Calculated properties

Calculations on Fe₆InSi (space group P4/mmm) with PBEsol yield a transverse sound velocity vt of the polycrystalline aggregate of 2.837 km s⁻¹ and a Debye temperature derived from elastic moduli of 417.1 K. Calculations on BaAsPN₄ (space group Cc) with PBEsol yield a transverse sound velocity vt of the polycrystalline aggregate of 3.394 km s⁻¹ and a Debye temperature derived from elastic moduli of 463.7 K. With PBEsol, we obtain for BaCa₅Si₂O₂ (space group Imm2) a transverse sound velocity vt of the polycrystalline aggregate of 3.029 km s⁻¹ and a Debye temperature derived from elastic moduli of 358.8 K. Calculations on BaCaAu₂AsP (space group C2/m) with PBEsol yield a transverse sound velocity vt of the polycrystalline aggregate of 2.137 km s⁻¹ and a Debye temperature derived from elastic moduli of 248.3 K. With MACE-MPA-0 (machine-learned potential), we obtain for Hf₆CNO (space group P312) a transverse sound velocity vt of the polycrystalline aggregate of 2.631 km s⁻¹ and a Debye temperature derived from elastic moduli of 349.7 K. Calculations on Cs₂Pb₂BrCl₅ (space group Cm) with PET-OMat-S (machine-learned potential) yield a transverse sound velocity vt of the polycrystalline aggregate of 1.271 km s⁻¹ and a Debye temperature derived from elastic moduli of 127.7 K. With PBEsol, we obtain for Al2Ir (space group P4/mmm) a transverse sound velocity vt of the polycrystalline aggregate of 3.056 km s⁻¹ and a Debye temperature derived from elastic moduli of 395.7 K. With rev-vdW-DF2, we obtain for BaSr2CaTe4 (space group P2/m) a transverse sound velocity vt of the polycrystalline aggregate of 2.201 km s⁻¹ and a Debye temperature derived from elastic moduli of 217.2 K. Calculations on MgZnSn₂Se₃Te (space group Cm) with PBEsol yield a transverse sound velocity vt of the polycrystalline aggregate of 1.656 km s⁻¹ and a Debye temperature derived from elastic moduli of 183.8 K. With PET-OMat-S (machine-learned potential), we obtain for Y₂Fe₄SiGe₃ (space group Amm2) a transverse sound velocity vt of the polycrystalline aggregate of 2.931 km s⁻¹ and a Debye temperature derived from elastic moduli of 387.5 K. With PBEsol, we obtain for Mg₃HgSe₄ (space group P4̄3m) (remark: doubtful: two programs disagree under PBEsol) a transverse sound velocity vt of the polycrystalline aggregate of 1.791 km s⁻¹ and a Debye temperature derived from elastic moduli of 200.6 K. Calculations on Sc₃In₃AlGaN₈ (space group P2/m) with PBEsol yield a transverse sound velocity vt of the polycrystalline aggregate of 4.196 km s⁻¹ and a Debye temperature derived from elastic moduli of 621.9 K. With PBEsol, we obtain for Mg6S2Te3Se (space group Cm) a transverse sound velocity vt of the polycrystalline aggregate of 2.039 km s⁻¹ and a Debye temperature derived from elastic moduli of 224.3 K. Calculations on CdHg₃SSeTe₂ (space group Amm2) with PBEsol yield a transverse sound velocity vt of the polycrystalline aggregate of 1.336 km s⁻¹ and a Debye temperature derived from elastic moduli of 143.5 K. Calculations on Ba₂La₂O₂SeS₂ (space group C2/m) with PBEsol yield a transverse sound velocity vt of the polycrystalline aggregate of 1.977 km s⁻¹ and a Debye temperature derived from elastic moduli of 221.7 K. Calculations on La2Y2PSbBi2 (space group P2/m) with PET-MAD-S 1.6 (machine-learned potential) yield a transverse sound velocity vt of the polycrystalline aggregate of 2.168 km s⁻¹ and a Debye temperature derived from elastic moduli of 226.8 K.